DFT results

Calculations on tetragonal Pd3Ga (space group I4/mmm, #139) with DFT (r2SCAN) yield a V/N of 14.7 Å3/atom.
With r2SCAN+rVV10, we obtain for monoclinic ZnSn7(SCN)8F8 (space group Cm, #8) a V/N of 18.9 Å3/atom.
Calculations on CoCu47Sn16 (space group Cm) with DFT (PBEsol) yield a V/N of 13.8 Å3/atom.
Calculations on triclinic ordered AgGa0.875Al0.125TeS (space group P1, #1) with HSEsol yield a V/N of 25.0 Å3/atom.
With r2SCAN+rVV10, we obtain for tetragonal Ga32SiBi16P15 (space group P-4, #81) (non-spin-polarized) a V/N of 25.1 Å3/atom.
With r2SCAN+U, we obtain for Sr16ScCr7Sb8O48 (space group I4/m) a V/N of 12.3 Å3/atom.
With r2SCAN+rVV10, we obtain for Li4SrP2 (space group R-3m) a V/N of 17.7 Å3/atom.
With DFT (r2SCAN), we obtain for triclinic BiIn17Al6O36 (space group P1, #1) a V/N of 12.0 Å3/atom.